NiO₆Pd₃ in Pmc2₁, no. 26 was studied in r2SCAN+U, where its elastic shear modulus equals 52 GPa and its elastic modulus equals 142 GPa. Within r2SCAN+rVV10, KLaTe2 in R-3m is found to have an elastic shear modulus of 17 GPa and an elastic modulus of 43 GPa. Br₄H₄LiNZn in Pna2₁, no. 33 was studied in r2SCAN meta-GGA, where its elastic shear modulus equals 4 GPa and its elastic modulus equals 10 GPa. Ti3SiN2 in P63/mmc was studied in r2SCAN meta-GGA, where its elastic shear modulus equals 138 GPa and its elastic modulus equals 342 GPa.